Simulation summary

Na₂H₆SeSO₁₀ in P1 / r2SCAN+D4 / alloy formation enthalpy from the Cc parent compounds NaH₃SO₅ and NaH₃SeO₅ 0.521 meV per atom
NiMo₃B₃ in Cmcm / PBEsol / mean atomic volume 10.1 Å^3/atom